| Formula | Case | Functional | Remark | Binding energy of the Pt 4f7/2 photoemission line (zero at the Fermi level, calibrated using one measured line) [eV] | Pt 4f7/2 CLS relative to the substrate component [eV] |
|---|---|---|---|---|---|
| clean Pt(111) | surface Pt atom (bonded to 9 Pt, and to I of the adsorbate; level with the adsorbate-free surface's top heavy atom; one of 6 alike) beside reacted SiH2I2 (split into SiH (on Pt), H (on Pt) and 2 × I (on Pt)), coverage 0.94 per nm² | RPBE ΔSCF on r2SCAN+rVV10 geometries | its lab check passed, but had no case like this; other products may be lower | 70.98 | -0.08 |